Computed values

HSE06 predicts that P on Si's site with added H near the interface of nitrided SiO2 on the polar faces of 4H-SiC (depth 5.8 Å into 4H-SiC measured from interface 1, the (0001) Si face of 4H-SiC facing nitrided SiO2) (remark: one site in one model; shallow levels aren't counted; the passivant doesn't stay bonded at the defect) has a lowest-formation-energy charge state with the Fermi level at the valence band edge of 4H-SiC of 2 e and a stable charge q for a Fermi energy at the 4H-SiC conduction-band edge of 0.00 e.